Simulation summary

At the LDA level, VB2F8 in No. 12 shows a maximum local spin moment of 2.799 μB.
At the TASK level, RbLiRhF6 in P312 shows a maximum local spin moment of 0.711 μB.
At the LDA level, C4H12Br4FeAs in No. 216 (sheared by +1.5% between the [001] and [110] axes) shows a maximum local spin moment of 3.771 μB.
At the r²SCAN level, FeTlO3 in No. 148 (sheared by +1.5% between the [1-100] and [11-20] axes) shows a maximum local spin moment of 2.416 μB, a strain energy E_s of 0.480 meV per atom and a τ of 0.709 GPa.
According to LDA, C14H24N2NiO15P4 in No. 15 (at a pressure of 1.5 GPa) has a maximum local spin moment of 1.517 μB.
At the HSE03 level, CrSbF6 in No. 148 (in the unit cell of MoSbF6) shows a maximum local spin moment of 2.879 μB.
At the N12 level, BaPrAlO4 in No. 42 (remark: doubtful: it relaxed to a cell whose proportions differ from the given one's by over 8%) shows a maximum local spin moment of 1.924 μB.
At the PBEsol level, NpH3 in P-3m1 (+3.6% biaxial strain in the (0001) plane) (remark: doubtful: the result may have an error that comes from the set-up or the analysis) shows a maximum local spin moment of 2.852 μB.
According to PBE+U, SrNiFeF7 in C2 has a maximum local spin moment of 4.410 μB.
According to r²SCAN, CdMnSe2 in No. 8 ((001) plane strained biaxially by -0.8%) has a maximum local spin moment of 4.378 μB, a strain energy E_s of 0.931 meV per atom and a mean in-plane stress (negative in compression) of -0.676 GPa.
According to HSE03, Ba2MnO3 in P-3m1 (at 4 GPa) has a maximum local spin moment of 4.581 μB.
According to LDA, Y2MnZrS6 in R3 (spins up-up-down) has a maximum local spin moment of 4.178 μB and a ΔE vs. the calculation with initially parallel spins of -21.97 meV per Mn atom.